Simulation summary

Calculations on a carbon atom occupying an aluminum lattice site in cubic InAl3As4 in P-43m (ordered phase of the alloy) with DD-RSH-CAM (remark: this method missed its lab check on levels) yield a zero phonon line (hole capture at charge 0) of 1.36 eV, a relaxation energy (hole capture at charge 0) of 0.20 eV, a mean phonon energy (hole capture at charge 0) of 31 meV, a lower bound on the Huang Rhys factor (hole capture at charge 0) of 6.4, a classical barrier to nonradiative capture (hole capture at charge 0) of 1.70 eV and an emission peak if radiative (hole capture at charge 0) of 1.16 eV.

Calculations on a Br atom (bonded to Si of the surface) of reacted HBr (split into Br (on Si) and H (on Si)) on clean Si(111)-(2×2) adatom–rest-atom surface (adsorbate coverage of 0.65 per nm²) with PBEsol ΔSCF on r²SCAN+rVV10 geometries (remark: its lab check passed, but had no case like this; the real surface's full reconstruction is left out; other products may be lower) yield a core-level Br 3d5/2 binding energy (from the vacuum level of the adsorbate-free surface, calibrated to one measured line) of 73.89 eV.

Calculations on an In atom (with a share of the trapped electrons; neighbours O at 2.13, 2.17 and 2.25 Å; nearest metal Zn at 2.65 Å; 4.25 Å from the defect) at interstitial H (charge -1; as a hydroxyl; nearest metals Zn at 2.4 Å, Zn at 2.5 Å, Zn at 2.5 Å, Zn at 2.6 Å and In at 3.0 Å) in amorphous indium-zinc oxide (2:1 In:Zn) with DFT-r2SCAN (remark: not checked against measurements; a learned potential made the glass; it may ionize in a larger cell; metals trap two of the electrons, and in HSE06 such forms are almost never as stable as charge +1; without the cell's charged background, about 0.2 eV higher per unit of positive charge; with the core hole its sign may differ) yield an initial-state In 1s binding-energy shift (relative to its element's mean in the defect-free film) of 0.18 eV and an initial-state In 1s binding-energy shift (relative to the same atom without the defect) of 0.07 eV.

With HSE06 + transition-state theory with r²SCAN prefactors, we obtain for interstitial O in amorphous In-Ga oxide (In:Ga = 1:2) (mean over sites) (remark: a learned potential made the glass; not checked against measurements; it may sooner change its charge at some sites; a lower hop is often missed) a log10 of the lowest-barrier hop's rate per second (charge -2, the spare oxide ion moves on, at 100 °C) of -1.0, a log10 of the lowest-barrier hop's rate per second (charge -2, the spare oxide ion moves on, at 250 °C) of 3.1 and a log10 of the lowest-barrier hop's rate per second (charge -2, the spare oxide ion moves on, at 400 °C) of 5.4.